| compound | space group | case | theory | density of states within about 0.2 eV of the Fermi level [states/eV per atom] |
|---|---|---|---|---|
| SrCu2Sb2 | P4/nmm | (100) surface, 6.8 Å film | GGA-PBE | 0.394 |
| Ni2GeSi | P21/m | (010) surface, 6.9 Å film | GGA-PBE | 0.463 |